First-principles data

The (001) surface of scheelite ZrGeO₄ (thickness t = 10.5 Å) was studied in HSE06@PBE, where its theoretical smallest valence-to-conduction band gap at the same k-point equals 5.946 eV.

Within WC, Fe₂CoNi₂ [Imm2] is found to have a theoretical E_gap of 0.0 eV.

Within PBE, the (100) surface of Cd₂ZnSSe₂ [I4̄m2] (thickness t = 10.5 Å) is found to have a surface formation energy of 0.3 J/m2.

Within PBE, C substituting for B in GaBAs2 [P-4m2] (1 in 8) is found to have a lattice constant a of 3.707 Å, a lattice parameter c of 5.433 Å, a mean dopant-site bond length (CN = 4) of 2.174 Å and a ΔV/V (per-atom volumes) of 0.343 %.